First-principles data

formula	space group	functional	spin splitting of the valence band [meV]	spin-splitting coefficient α_VB [eV Å]	spin-orbit-induced spin splitting in the conduction band [meV]	spin-splitting parameter α of the conduction band [eV Å]
C₈H₁₂N₂S₄	P2₁/c	r2SCAN with spin–orbit coupling	0.00	0.00	0.00	0.00